At the r2SCAN+rVV10 level, polar orthorhombic (Pca21) HfO2 with Ba on 6.25% of the cation sites and W on 6.25% of the cation sites (stress-free, one quasi-random Hf28Ba2W2O64 cell) shows a mean Bader net atomic charge on barium of 1.54 e, a mean Bader net atomic charge on hafnium of 2.73 e, a mean Bader net atomic charge on tungsten of 3.12 e and a mean Bader net atomic charge on oxygen of -1.34 e.